DFT results

* single Mo adatom on Cu(100) with 0.25 ML W substituted into the top layer: DFT (PBEsol) (remark: not checked against measurements; a lower route may have been missed; a lower site may have been missed; the adatom is metastable, as it's lower once it enters or rearranges the surface; it may sink or react before it hops; the adatom is partly embedded, or the surface buckles under it; probably depends on the cell's size; the added element's arrangement is assumed) hopping diffusion barrier in the easiest direction 0.692 eV
* single Ni adatom on monolayer h-BN under 1.5% of biaxial tension: rev-vdW-DF2 (remark: the same calculation in r2SCAN+rVV10 missed its lab check on barriers) hopping diffusion barrier in the easiest direction 0.395 eV
* single Co adatom on Ru(0001) with 0.25 ML Mg substituted into the top layer: r2SCAN+rVV10 (remark: not checked against measurements; the slab's magnetism may be an artefact; the added element's arrangement is assumed) hopping diffusion barrier in the easiest direction 1.032 eV, barrier for exchange with a surface atom 1.964 eV
* isolated W adatom on W(110) with 0.25 ML of Ir substituted into the surface layer: RPBE (remark: not checked against measurements; the added element's arrangement is assumed) hopping diffusion barrier in the easiest direction 1.455 eV, barrier for exchange with a surface atom 1.622 eV
* one adsorbed In atom on an Al(111) substrate: RPBE (remark: the same calculation in r2SCAN+rVV10 missed its lab check on barriers) hopping diffusion barrier in the easiest direction 0.029 eV
* isolated Ag adatom on the bare GaAs(110) surface: r2SCAN+rVV10 (remark: this method missed its lab check on barriers; a lower route may have been missed) hopping diffusion barrier in the easiest direction 0.225 eV
* atomic Rh on a single PtS2 sheet (1T polytype, isolated adatom): r2SCAN+rVV10 (remark: this method missed its lab check on barriers; the search for paths was incomplete; a saddle lies slightly off the traced path) hopping diffusion barrier in the easiest direction 0.340 eV
* a single Ag adatom on Rh(111) under 3% of biaxial tension: r2SCAN+rVV10 (remark: not checked against measurements; the slab's magnetism may be an artefact) hopping diffusion barrier in the easiest direction 0.094 eV
* one adsorbed Ta atom on an Mo(100) substrate: RPBE (remark: the same calculation in r2SCAN+rVV10 missed its lab check on barriers) hopping diffusion barrier in the easiest direction 1.303 eV, barrier for exchange with a surface atom 1.537 eV